molybdenum mononitride (space group P6₃/mmc, hexagonal) by PBEsol -> DOS near EF (about ±0.4 eV) 0.433 states/eV per atom
PtNbHfS₆ (space group P3m1, trigonal) by LDA -> DOS near EF (about ±0.4 eV) 0.259 states/eV per atom
Al₅Co₂ (space group P6₃/mmc, hexagonal), substitutional W impurity at the Co site (12-fold site), 1 of 8 replaced by PBEsol -> DOS near EF (about ±0.4 eV) 0.390 states/eV per atom
Al₃IrTa₂ (space group P6₃/mmc, hexagonal), neutral Ir antisite on the Ta site, supercell size: 36 atoms by rev-vdW-DF2 -> DOS near EF (about ±0.4 eV) 0.496 states/eV per atom